DFT results

SbBF₈ (P2₁/c)
functional: r2SCAN+rVV10
shear elastic modulus: 10 GPa
elastic modulus: 23 GPa

ordered Ba₁.₇₅Sr₁.₂₅MoN₄ (P2₁)
functional: HSE
theoretical direct gap Eg^dir: 3.09 eV

tetragonal molybdenum digermanide (0 0 1) surface
functional: r²SCAN
r²SCAN adsorption energy E_ads of molecularly adsorbed H₂O: -0.18 eV

Ga₂LiAsSe₂ (1 0 1) surface (I4̄m2)
functional: r2SCAN+rVV10
remark: may be polar
specific surface energy: 0.74 J/m2

Mg₃Li₂Si₂ (R3m)
functional: HSE
theoretical direct gap Eg^dir: 1.16 eV

WTi₃Bi₆O₁₈ (P1)
functional: r²SCAN
shear elastic modulus: 51 GPa
elastic modulus: 125 GPa

NaBr (sodium bromide) (P6₃/mmc)
functional: r²SCAN
formation enthalpy: -1.75 eV/atom
measured: NaBr (cubic, Fm-3m): formation enthalpy -361 kJ/mol (298 K)

IrRhO₄ (Cmmm)
functional: r²SCAN
atomic volume: 10.5 A^3/atom

Mg16GaAl12 (I-43m)
functional: r²SCAN
mean E_vac for a set of vacancies: 0.61 eV

Ir₄MgSc₃ (R3̄m)
functional: r²SCAN
remark: 45% if the elements aren't told apart
area fraction of the dominant facet family in the Wulff shape: 23.3 %

Zn2SiTe4 (I-42m)
functional: HSE
theoretical direct gap Eg^dir: 2.30 eV
theoretical fundamental gap including spin–orbit effects: 1.67 eV

Zn₃FeZr₄ (P4/mmm)
functional: r²SCAN
atomic volume: 17.9 A^3/atom

Zr₂Sc₃N₅ (0 1 0) surface (Immm)
functional: r²SCAN
WF: 2.02 eV

cubic indium phosphide (F4̄3m), Co in an interstitial position (Coᵢ)
functional: r2SCAN+rVV10
partial atomic volume of a single added Co atom: 15.0 Å³
net cell magnetic moment change ΔM for one added Co atom: 1.15 Bohr magnetons

Al₂Pd (Fm3̄m)
functional: r²SCAN
minimum swap energy ΔE_swap over pairs of unlike atoms: 2.19 eV

CdCu₂GeTe₂S₂ (C2), Ni in an interstitial position (Niᵢ)
functional: the study of a defect (r2SCAN, against HSE06's band edges)
defect formation energy for a midgap Fermi level, minimized over the allowed atomic chemical potentials: 1.73 eV
interstitial E_f at EF = Eg/2 (elemental chemical potential): 1.19 eV